a Si vacancy with added 2 H near the interface of HfO$_2$ on Si(001) (3.1 Å into the Si from interface 1, the upper (001) face of Si against HfO2) was studied in r2SCAN meta-GGA (remark: one site in one model; includes a wider rearrangement of the stack; not checked against measurements), where its binding energy (positive if bound) relative to 2 separate atoms of interstitial H 7.9 Å into the Si (Fermi level at the CBM of Si) equals 4.27 eV.